Task: estimate the r²SCAN+rVV10 result for the (110) surface of Mo3Al2C in P4132.
Answer: surface energy 2.51 J/m²